Calculated properties

r²SCAN+rVV10//rev-vdW-DF2 gives H2* + Cl* → HCl* + H* on Mo(110) (8.9 Cl/nm² precoverage) (surface cell area 1.12 nm²) (remark: the same calculation in rev-vdW-DF2 missed its lab check on clean surfaces' barriers; the layer rearranges into a higher form than its reference, and a lower one may exist; the barrier may be too high, as the path starts above the reactants' lowest state) a reverse reaction barrier with respect to separately adsorbed products of 0.83 eV.
r²SCAN+rVV10//rev-vdW-DF2 gives the reaction O3* → O2* + O* on Rh(111) precovered with 6.0 Cl per nm² (1.01 nm² cell) (remark: the same calculation in rev-vdW-DF2 missed its lab check on clean surfaces' barriers; the saddle has no imaginary mode on a rigid slab; the saddle is mainly another motion than the bond's breaking; the slab's lower magnetic state isn't used) a reverse reaction barrier with respect to separately adsorbed products of 2.30 eV and an apparent activation barrier, referenced to the gas-phase reactant of -2.36 eV.
RPBE//rev-vdW-DF2 gives the reaction SiH2SiH2* → 2 SiH2* on Co/Si-terminated CoSi(100) precovered with 12.8 Si per nm² (surface cell area 1.17 nm²) a reverse reaction barrier with respect to separately adsorbed products of 1.06 eV and a transition-state destabilisation relative to the clean surface, both energies referenced to the gas (positive = less stable) of 1.62 eV.
optB88-vdW//rev-vdW-DF2 gives the surface reaction NH2(ad) → NH(ad) + H(ad) on the Si termination of tetragonal MoSi2(112) in the presence of preadsorbed Si (16.9 atoms per nm²) (surface cell area 1.24 nm²) (remark: the same calculation in rev-vdW-DF2 missed its lab check on clean surfaces' barriers; the surface itself rearranges; the layer rearranges into a lower form than its reference; the layer has a lower arrangement that the search missed) a reverse reaction barrier with respect to separately adsorbed products of 2.15 eV.